α-cristobalite SiO2(101) with a single-silanol density of 4.9 nm⁻², band of the antisymmetric Si-C stretch of CH3 bonded to Si (mixed with the motion of the slab's own bonds; rock of CH3 bonded to Si; 2 modes per cell) at the reacting site before the step O-SiMe3* + SiCl4 → O-SiCl3* + SiMe3Cl (earlier: SiMe3(NMe2) binds at O-H and loses NMe2 as HNMe2), 1.6 nm² cell | HSE06-D3(BJ) | average bond length for the stretching mode: 1.860 Å